| crystal | symmetry | method | mean imaginary part of the interband dielectric function from 800 to 2500 nm |
|---|---|---|---|
| Ta4AlC2As | P-6m2 | DFT (r2SCAN) | 31 |
| ScIrGa | Pnma | DFT (r2SCAN) | 40 |
| Mn6ZnGe6 | P6/mmm | DFT (r2SCAN) | 29 |
| Hf2ZrTiN | P4/mmm | DFT (r2SCAN) | 39 |
| Sc5Pd4Si6 | Immm | DFT (r2SCAN) | 24 |
| Mo4Rh3Ir2 | C2/m | DFT (r2SCAN) | 79 |
| Sc3Cu4Ge2 | P-62m | DFT (r2SCAN) | 19 |
| TiPdIn2 | P4/mmm | DFT (r2SCAN) | 34 |
| ZrMo | Imma | DFT (r2SCAN) | 40 |
| Rh5Ir6Zn | Immm | DFT (r2SCAN) | 121 |
| Ti4FeIr5 | P4/mmm | DFT (r2SCAN) | 31 |
| Ti4WIr3 | P4/mmm | DFT (r2SCAN) | 41 |
| Nb2RhSe6 | C2/m | r²SCAN+rVV10 | 8.8 |
| BaMgIn | P4/nmm | DFT (r2SCAN) | 19 |
| SrPt3Cu2 | P6/mmm | DFT (r2SCAN) | 30 |
| Pd5CdP | P4/mmm | DFT (r2SCAN) | 35 |
| PdAgAu | C2/m | DFT (r2SCAN) | 24 |
| La4SnAs2Se | P2/m | r²SCAN+rVV10 | 15 |
| SrSc2Pt9 | R-3m | DFT (r2SCAN) | 50 |
| Ag3Au2Zn2 | Immm | DFT (r2SCAN) | 36 |
| Ag5SbS6 | C2/m | DFT (r2SCAN) | 23 |
| Ta2V | Cmcm | DFT (r2SCAN) | 48 |
| MoRu4Al3 | P4/mmm | DFT (r2SCAN) | 17 |
| Sr3Pd2P3 | Cmcm | DFT (r2SCAN) | 5.2 |
| TaRh2 | I41/amd | DFT (r2SCAN) | 38 |
| CaY2CBi | P4/mmm | DFT (r2SCAN) | 12 |
| La3RhPd2 | Cmmm | DFT (r2SCAN) | 13 |
| TaNi2Sb2 | Pnma | r²SCAN+rVV10 | 19 |
| HfAuZn2 | F-43m | DFT (r2SCAN) | 14 |
| Ta2W2Ru | I4/mmm | DFT (r2SCAN) | 40 |
| ScHfAg | Cmcm | DFT (r2SCAN) | 35 |
| Ba2RhAuN | P4/mmm | r²SCAN+rVV10 | 11 |